Computed values

[r2SCAN on HSE06 geometries] aluminum nitride, zirconium incorporated on the aluminum sublattice adjacent to sulfur incorporated on the nitrogen sublattice, charge +1, spin 1/2, about Cs symmetry, nucleus: Al with 4 N at 1.86 to 1.90 Å, 3.23 Å from the atom with the most spin, mean of 2 alike (remark: the sign means little, as η is near 1): ²⁷Al quadrupolar coupling constant = -2.84 MHz